DFT results

[r²SCAN+D3(BJ)] TiMo3S2Se6 (#156): electronic density of states near the Fermi level (within about 0.4 eV) = 0.129 states/eV per atom
[DFT-r2SCAN] Hf2ZrZn3Al6 (#12): electronic density of states near the Fermi level (within about 0.4 eV) = 0.250 states/eV per atom, highest zone-center phonon frequency of the computed cell = 355.3 1/cm, mixing energy relative to HfZnAl2 and ZrZnAl2 in the P4/mmm structure = 0.086 meV per atom
[r²SCAN+SOC] Hf3V3C2N4 (#156): electronic density of states near the Fermi level (within about 0.4 eV) = 0.537 states/eV per atom
[r²SCAN+SOC] VF3 (Pm-3m) (remark: doubtful: the run may have ended in a false, metastable or unconverged electronic or spin state): electronic density of states near the Fermi level (within about 0.4 eV) = 0.607 states/eV per atom
[DFT-HSE06] Mo6As5P (#189): electronic density of states near the Fermi level (within about 0.4 eV) = 0.333 states/eV per atom
[DFT (LDA)] ordered In0.5Al2.5P2Bi (#156): electronic density of states near the Fermi level (within about 0.4 eV) = 0.177 states/eV per atom
[HSE12s] Mg3WN3 (#63): electronic density of states near the Fermi level (within about 0.4 eV) = 0.051 states/eV per atom
[DFT-r2SCAN] IrGe (#62): electronic density of states near the Fermi level (within about 0.4 eV) = 0.485 states/eV per atom, highest zone-center phonon frequency of the computed cell = 263.6 1/cm
[WC] cubic SrNbO3: electronic density of states near the Fermi level (within about 0.4 eV) = 0.243 states/eV per atom
[DFT (LDA)] ordered HgSn2Se2.5Te0.5 (#156): electronic density of states near the Fermi level (within about 0.4 eV) = 0.356 states/eV per atom
[HSE03] ScCoIr2B2 (Cccm), -1% biaxial strain in the (010) plane: electronic density of states near the Fermi level (within about 0.4 eV) = 0.280 states/eV per atom, E_strain = 3.627 meV per atom, average of the two in-plane principal stresses (tension taken as positive) = -4.838 GPa
[DFT-PBEsol] ZrScPd4Zn6 (#107): electronic density of states near the Fermi level (within about 0.4 eV) = 0.542 states/eV per atom, highest zone-center phonon frequency of the computed cell = 231.7 1/cm, mixing energy relative to ScPd2Zn3 and ZrPd2Zn3 in the P4mm structure = 10.46 meV per atom